DFT results

Formula; Space group; System; Functional; Remark; Result
w-GaN:Sc with Sc at 33.3% of cation sites; -; (0001) film, biaxial strain ε = -1%, one quasi-random cation arrangement in a Ga32Sc16N48 cell; r2SCAN; the same calculation in r2SCAN+rVV10 missed its lab check; "optical dielectric constant normal to the c-axis 5.70; ε∞,∥ 5.88"
Ru(0001)-p(2×2)-O (θ = 1/4, hcp sites); -; "surface Ru atom (bonded to H and 9 Ru, and to B of the adsorbate; 1.2 Å below the adsorbate-free surface's top heavy atom) beside intact adsorbed B2H6, surface concentration Γ = 0.99 nm⁻²"; r2SCAN on r2SCAN+rVV10 geometries; at best metastable, as a reacted form is lower; "initial-state Bader charge of Ru (no core hole) 0.01 e; Bader charge of Ru with the core hole (hole charge included) -0.27 e"
Al2O3 (amorphous, 7.2 surface OH per nm²); -; "C atom (bonded to O and Ru; one of 2 alike) of intact adsorbed RuCpEt(CO)2, surface concentration Γ = 0.90 nm⁻²"; r2SCAN ΔSCF on r2SCAN+rVV10 geometries; "its lab check passed, but had no case like this; one small patch, and a learned potential made the glass; the surface is metastable, as it has a lower form"; C 1s binding energy (referenced to the vacuum level of the adsorbate-free surface, calibrated to one measured line) 292.62 eV
amorphous In-Ga-Zn oxide (In:Ga:Zn = 3:1:1); -; "O atom (bonded to 2 In, 1 Ga and 1 Zn; 3.04 Å from the defect) at an O vacancy holding two H (charge 0; as two H on metals; the missing O was bonded to 1 In and 3 Zn; nearest metals Zn at 1.9 Å, Zn at 2.1 Å, In at 2.1 Å, Zn at 2.8 Å and Zn at 3.3 Å)"; r2SCAN; "not checked against measurements; a learned potential made the glass; with the core hole its sign may differ"; "initial-state O 1s core-level binding energy shift relative to the O average in the defect-free film 0.36 eV; initial-state oxygen 1s core-electron binding energy minus that of the same atom without the defect -0.03 eV"
mono-F-terminated Si(111), one F per top-layer Si; -; etch step (*Si)3Si• + IF5(g) → (*Si)3SiF + IF4(g) (the dangling bond taking F from IF5), cell area 1.15 nm²; HSE06-D3(BJ)//r2SCAN+rVV10 with a ωB97M-V cluster correction; not checked against measurements; "E_ads of the reactant prior to reaction (more negative = stronger binding) -0.36 eV; overall reaction energy, separated reactants to separated products -1.78 eV; ΔE_rxn (separated reactants → adsorbed products, before desorption) -1.92 eV; ΔE_des of the gaseous product 0.14 eV"
α-quartz SiO2; P3221; Se on O's site, charge +1, spin 1/2, about C1 symmetry, nucleus: Si with 3 O at 1.58 to 1.59 Å and 1 Se at 2.28 Å, 2.28 Å from the atom with the most spin, mean of 2 alike; HSE06; the isotropic part lacks core polarization; "eigenvalue of A(²⁹Si) closest to zero 22.5 MHz; median-magnitude eigenvalue of A(²⁹Si) 22.6 MHz; largest-magnitude principal component of A(²⁹Si) 24.9 MHz"
amorphous In-Ga-Zn-O (In:Ga:Zn = 5:1:3); -; O atom (bonded to 3 In and 1 Zn at 1.99 to 2.28 Å) (the lower in coupling of 2 such), pristine structure from quench run 3; LAK on r2SCAN geometries; "such values missed their lab check; a learned potential made the glass"; ¹⁷O quadrupole coupling constant (C_Q) -2.70 MHz
non-crystalline Ga2O3; -; reaction Ga-O + H2O → Ga-OH + H-O of one molecule with one Ga-O bond, molecule still intact beside one typical 1.82 Å bond, original first shell of the target Ga: 4 O, of the leaving O: 3 Ga at 119° and 133° to the bond; r2SCAN+rVV10; "a learned potential made the glass; other bonds change too"; "Bader charge on the attacked Ga atom 1.97 e; Bader charge of the leaving oxygen -1.30 e; net atomic charge of the molecule's O from Bader analysis -1.33 e; net atomic charge of the transferred H from Bader analysis 0.65 e"
monoclinic hafnium oxide; -; complex of an interstitial hydrogen atom and a carbon-for-oxygen substitution (H_i–C_O), charge +1, at a 3-fold site of O, C1 symmetry, local vibrational mode: the 2nd highest of 3, a bend or wag of H across its bond to C; r2SCAN; -; "proportion of the vibrational mode's kinetic energy localised on the hydrogen of the defect 0.90; proportion of the vibrational mode's kinetic energy localised on the carbon of the defect 0.05; modal KE fraction (O neighbour, 1.53 Å from defect C) 0.05"
rock-salt MgO with 6 Be for Mg in 16 formula units; -; lowest arrangement found, stress-free, space group P1, pseudocubic axes a ≤ b ≤ c; PBEsol on r2SCAN+rVV10 geometries; "not checked against measurements; the rock-salt cell is probably only metastable; the rock-salt cell is far from its ideal form"; "mean Born effective charge Z*aa of O -1.83 e; avg. O Born effective charge (BEC, bb component) -1.83 e; mean cc component of the Born effective charge tensor of O -1.95 e"
iridium (Ir); Fm-3m; freestanding 0.44-nm-thick (111)-oriented thin film, 2-layer slab at 300 K, current in the [1-21] direction; PBEsol on rescaled r2SCAN geometries; not checked against measurements; "ballistic conductance per unit width G/W 12.2 G₀/nm; area-normalized ballistic conductance 2.14 ×10¹⁵ S/m²; specific ballistic conductance (G/A) divided by its bulk value 1.06; conductivity normalised by its bulk value at the same constant τ 0.731"
Ce-doped m-ZrO2 (P21/c), 6.25 cat% Ce; -; in-plane cell vectors of the polar phase's (001) plane scaled by +1% biaxial strain, own orientation of lowest energy, one special quasi-random Zr30Ce2O64 cell; r2SCAN+rVV10; -; "density 5.883 g/cm³; effective polar phonon frequency ω_eff 331 1/cm"
gas-phase dissociative ionization e⁻ + Nb(NtBu)H2 → Nb(NtBu)H + H⁺ + 2 e⁻; -; -; r2SCAN-D4//ωB97X-D3(BJ); not checked against measurements; thermochemical threshold Eth(0 K) 16.53 eV
single Mo adatom on Cu(100) with Mg in a quarter of its top layer; -; -; r2SCAN+rVV10; "the adatom is metastable, as it's lower once it enters or rearranges the surface; the added element's arrangement is assumed"; "d_min(adatom–Cu) at the lowest-energy adsorption site 2.51 Å; elevation above the unadsorbed surface's outermost atom at the energetically lowest site 1.56 Å; Bader charge at the most stable site 0.04 e; adatom local spin magnetic moment, magnitude, by Hirshfeld analysis at the energetically most favourable site 4.07 μ_B"
Ti(CH3)2(NH3)Cp2 adsorbed on N/Ti-terminated TiN(100); -; -; r2SCAN+rVV10//rev-vdW-DF2; the same calculation in rev-vdW-DF2 missed its lab check; formation energy relative to Ti(s), CH4(g), NH3(g) and H2(g) 11.47 eV
perovskite SrZrO3 with 6 Ba for Sr in 8 formula units; -; one quasi-random cell, stress-free, space group P21/m, pseudocubic axes a ≤ b ≤ c; PBEsol; the same calculation in PBEsol on the r2SCAN+rVV10 structure missed its lab check; "clamped-ion permittivity ε∞,a 4.86; electronic dielectric constant ε∞ along b 4.86; ε∞ along c 4.93"
cassiterite (tin dioxide); -; O vacancy, q = +2, defect density 1×10²⁰ cm⁻³, without phonon-carrier scattering, orientational average; r2SCAN + T-matrix and Boltzmann transport; "this method missed its lab check on dopants that give free carriers; the defect's scattering is probably a little low; a lower structure may have been missed; this charge state may not be the stable one"; "lattice contribution to the thermal conductivity at 200 K 49.3 W/m-K; lattice contribution to the thermal conductivity at 400 K 25.9 W/m-K; lattice contribution to the thermal conductivity at 600 K 17.6 W/m-K"
amorphous In-Ga-Zn-O (In:Ga:Zn = 2:2:1); -; "O atom (bonded to 3 In and 1 Zn; 3.77 Å from the defect) at interstitial H (charge -1; as H on metal; nearest metals Ga at 1.8 Å, Zn at 1.9 Å, In at 2.0 Å, Ga at 3.3 Å and Zn at 3.7 Å)"; r2SCAN; "not checked against measurements; a learned potential made the glass; usually not the lowest form at this charge; without the cell's charged background, about 0.2 eV higher per unit of positive charge; with the core hole its sign may differ"; "initial-state O 1s core-level binding energy shift relative to the O average in the defect-free film 0.26 eV; initial-state oxygen 1s core-electron binding energy minus that of the same atom without the defect -0.07 eV"
V_O with added H near the a-SiO2/a-InGaZnO4 interface; -; 5.6 Å deep in a-SiO2, measured from interface 1; r2SCAN; "one site in one model; the passivant doesn't stay bonded at the defect; an unsure charge correction; its depth differs with its charge; not checked against measurements"; "energy released on binding a free H atom, with the Fermi level at the valence-band maximum of amorphous InGaZnO4 4.48 eV; detachment energy of hydrogen as a free atom when the Fermi level lies at midgap of amorphous InGaZnO4 3.73 eV"
indium gallium oxide (amorphous, 3 In per 1 Ga); -; In atom (bonded to 5 O at 2.10 to 2.18 Å), pristine structure from quench run 4; r2SCAN; "such values missed their lab check, which had only other elements; a learned potential made the glass"; "QCC C_Q for In-115 144 MHz; quadrupolar asymmetry parameter ηQ 0.45"
Cl on O's site in amorphous In-Ga-Zn oxide (In:Ga:Zn = 1:1:4); -; at an O site originally bonded to Ga at 1.85 Å, Ga at 1.85 Å, Zn at 1.92 Å; HISS; "a learned potential made the glass; not checked against measurements; one site in one model"; "O vacancy filling energy relative to ½Cl2 (q = 0 empty, q = +1 filled, EF at the CBM, negative if exothermic) -1.89 eV; O vacancy filling energy relative to ½Cl2 (q = +2 empty, q = +1 filled, EF at the CBM, negative if exothermic) -2.76 eV"
gas-phase ion-pair dissociation e⁻ + RuF2(CO) → RuF(CO)⁺ + F⁻ + e⁻; -; -; CCSD(T)//ωB97X-D3(BJ); "not checked against measurements; a ground state's spin is unsure"; thermochemical threshold Eth(0 K) 9.71 eV
low-density amorphous InGaZnO4 (5.53 g/cm³); -; Zn atom (bonded to 4 O at 1.97 to 2.02 Å), pristine structure from quench run 7; r2SCAN; "such values missed their lab check; a learned potential made the glass"; "zinc-67 quadrupolar coupling C_Q 9.5 MHz; quadrupolar asymmetry parameter ηQ 0.89"
non-polar orthorhombic (Pbcn) HfO2 with Al on 6.25% of the cation sites and compensating vacancies on 1.56% of the O sites; -; clamped to the polar phase's (001) plane at -3% biaxial strain, in its own lowest orientation, one quasi-random Hf30Al2O63 cell; r2SCAN+rVV10; not checked against measurements; total energy relative to the ferroelectric orthorhombic (Pca2_1) film -14.1 meV per formula unit